Computed values

According to r²SCAN+rVV10, SiMe3(NMe2) adsorbed on bare Nb(110) (coverage 0.81 per nm², intact) has a shortest bond from adsorbate N to surface Nb of 2.46 Å, a largest change in Si-N bond length on adsorption of 0.081 Å, a largest change in C-N bond length on adsorption of 0.037 Å and a largest change in C-H bond length on adsorption of 0.016 Å.